NaScBi2O6 [R3, rhombohedral], bismuth-site tellurium (Te_Bi) (site 1 of 2), 1 in 8; DFT-PBEsol; calculated gap between filled and empty levels 0.000 eV
HgSnAs2 [I-42d, tetragonal]; DFT-HSE06; calculated gap between filled and empty levels 0.026 eV
calcite-type ferric borate, neutral oxygen vacancy defect (Vac_O), 40-atom cell; DFT-PBEsol; calculated gap between filled and empty levels 0.000 eV
ordered Cd0.5Hg0.5Se [I-42d, tetragonal], neutral native cadmium interstitial (Cd_i), 32-atom cell; DFT-HSE06; calculated gap between filled and empty levels 0.000 eV
In3AlP2As2 [C2, monoclinic], neutral phosphorus antisite on the indium site (P_In) (site 2 of 2), 32-atom cell; DFT-HSE06; calculated gap between filled and empty levels 0.000 eV; largest spin moment on one atom 0.000 μB
Pb7SnS6Se2 [P2/m, monoclinic], sulfur-site arsenic (As_S) (next to 4 Pb and 2 Sn), 1 in 12; TPSS; calculated gap between filled and empty levels 0.000 eV
Cu2HgSnSSe3 [Cm]; r2SCAN+D3(BJ)-ATM; calculated gap between filled and empty levels 0.000 eV
InGa2AlAs4 [Pm, monoclinic], neutral aluminum vacancy defect (Vac_Al), 32-atom cell; DFT (LDA); calculated gap between filled and empty levels 0.000 eV